Simulation summary

[rev-vdW-DF2] Rh(C2H4)2(acac)/Rh(211), acac: acetylacetonate: change in zero-point energy upon adsorption = -0.08 eV, q_ads (Bader) = -0.26 e, ΔΦ upon adsorption (1 adsorbate per 1.78 nm²) = -0.84 eV, highest harmonic vibrational frequency of the adsorbate = 3114 cm^-1